Computed values

HISS run on N on O's site in amorphous InGaZnO4 (cooled at 270 K/ps), at an O site originally bonded to Ga at 1.90 Å, Ga at 2.04 Å, In at 2.12 Å, In at 2.30 Å (remark: a learned potential made the glass; not checked against measurements, and a related check on crystals missed; a single hole may be bound too weakly; one site in one model) finished: donor ionization energy (+1/0) = 0.63 eV, (0/-1) charge transition level below the CBM = 1.15 eV, (+1/0) charge transition level above the VBM = 2.87 eV, acceptor ionization energy (0/-1) = 2.36 eV